C2H5F6N2As [No. 14] by rVV10 -> V/N 10.4 Å³/atom
paramontroseite vanadium dioxide, -0.8% biaxial strain in the (010) plane by MACE-MPA-0 (machine-learned potential) (remark: doubtful: it relaxed to a cell whose proportions differ from the given one's by over 8%) -> E_strain 0.949 meV atom⁻¹, mean biaxial stress (tension positive) -1.672 GPa